Simulation summary

1. tetragonal TiAuZn2 (#123): HSE06 volume 15.8 Å³/atom
2. orthorhombic BaAg2As4 (#70): HSE06 formation energy from the elements -0.33 eV/atom
3. monoclinic ordered Ta0.5Nb0.5PtS3Se (#8), (001)-plane biaxial strain: -4.5%: rVV10 (remark: without LO-TO splitting) top zone-centre optical mode 387 1/cm
4. wurtzite ZnS (P63mc), -2.4% uniaxial strain along [11-20], other dimensions held: mTASK computed minimum direct band gap 4.211 eV [experimental value: unstrained ZnS (2H, P63mc): band gap 3.91 eV (2 K, gap at Gamma)]